CuH2KO2 [#5] by r2SCAN (remark: doubtful) => hole effective mass m_h* harmonically averaged over directions 8.574 m0
wurtzite CdS, under biaxial strain of -1.2% in the (11-20) plane by PBEsol => wavenumber of the lowest-lying optical phonon at the Brillouin zone centre (negative if imaginary) 40.58 cm-1
HfS10Sn4 [#164] by PBE+D3(BJ) => ΔH_f -0.76 eV per atom
Br6Mg2Sn, 2D form, +0.8% in-plane biaxial strain by PBE => electron affinity (EA) 3.35 eV
CuNaSe [#129] by PBE+D3(BJ)+U => wavenumber of the lowest-lying optical phonon at the Brillouin zone centre (negative if imaginary) 69.15 cm-1
Hf2Si2SeS [P4mm], +1.5% uniaxial strain along [001] by HSE06 => calculated bandgap 0.00 eV
AlCu2GaO4 [#164], -0.5% axial strain in the [11-20] direction by PBEsol => strain energy 0.235 meV per atom, uniaxial stress (tension positive) -1.161 GPa
AlSbV6 [#200] by PBE => ΔH_f -0.16 eV per atom